1. cubic AsCu3Se4 [P-43m], under 1.5 GPa: vdW-DF3-opt2 D(E) averaged from about 0.2 eV below to about 0.2 eV above EF 0.425 states/eV per atom
2. rhombohedral AsGa2N [R3m]: LDA D(E) averaged from about 0.2 eV below to about 0.2 eV above EF 0.133 states/eV per atom
3. tetragonal Ca2LiNRh [P4/mmm], at the lattice parameters of Ca2RhAgN: LDA D(E) averaged from about 0.2 eV below to about 0.2 eV above EF 0.503 states/eV per atom
4. Mg2Au3Zn3 [Amm2], on the lattice of Mg2Ir3Zn3: r²SCAN D(E) averaged from about 0.2 eV below to about 0.2 eV above EF 0.209 states/eV per atom
5. orthorhombic AgBaPd2Pt2 [Imm2]: PBEsol D(E) averaged from about 0.2 eV below to about 0.2 eV above EF 0.581 states/eV per atom, G_VRH 29.53 GPa, aggregate Young's modulus Y (VRH) 82.15 GPa, polycrystalline Poisson's ratio ν (Hill average) 0.391, longitudinal sound speed in the polycrystalline material 3.623 km s⁻¹, polycrystalline shear wave velocity 1.534 km s⁻¹
6. InB3N2Sb2 [P-4m2]: r²SCAN+SOC D(E) averaged from about 0.2 eV below to about 0.2 eV above EF 0.135 states/eV per atom
7. orthorhombic Ni2Ti [Cmcm], +2% axial strain in the [010] direction: LDA (remark: doubtful: the average over energy may be far from the value at the Fermi level itself, and can even change the other way) D(E) averaged from about 0.2 eV below to about 0.2 eV above EF 0.895 states/eV per atom
8. trigonal AgIr2Ru [P3m1]: TASK D(E) averaged from about 0.2 eV below to about 0.2 eV above EF 1.091 states/eV per atom, ⟨vF⟩ 3.657 10⁵ m/s
9. Pb5Ge2Si3 [Imm2]: rev-vdW-DF2 D(E) averaged from about 0.2 eV below to about 0.2 eV above EF 0.392 states/eV per atom
10. BaPtSn2Si [I4mm]: LDA (VWN) D(E) averaged from about 0.2 eV below to about 0.2 eV above EF 0.304 states/eV per atom
11. Ti3Pt2PdCu2Al [Amm2]: mBEEF D(E) averaged from about 0.2 eV below to about 0.2 eV above EF 0.852 states/eV per atom
12. tetragonal Al2WZn [I-4m2], under 15 GPa: rMS-RPBEl D(E) averaged from about 0.2 eV below to about 0.2 eV above EF 0.121 states/eV per atom